| crystal | symmetry | system | method | remark | result |
|---|---|---|---|---|---|
| Ru | Fm-3m | substitutional Ti on the Ru site at the (111) intrinsic stacking fault | PBEsol on rescaled r2SCAN geometries (VASP) | not checked against measurements | ΔE_seg (site adjacent to the fault plane, nearest position, negative = segregation favored) 0.135 eV; E_seg at the most stable site near the fault, negative for binding -0.066 eV |
| CSi | P6_3mc | substitutional Tl on the Si site at the (6,2) double Shockley stacking fault on the (0001) plane, 4H polytype, Zhdanov notation read towards the Si face, charge state -1 | PBEsol on rescaled r2SCAN geometries (VASP) | not checked against measurements; uncertain by about 0.01 eV from the potential step across the fault | segregation energy (on the site nearest the fault plane, negative if bound, from the bulk's hexagonal site, from the side of the polar fault on which the guest's energy is lower) 0.199 eV; segregation energy (on the lowest site near the fault, negative if bound, from the bulk's hexagonal site, from the side of the polar fault on which the guest's energy is lower) 0.068 eV |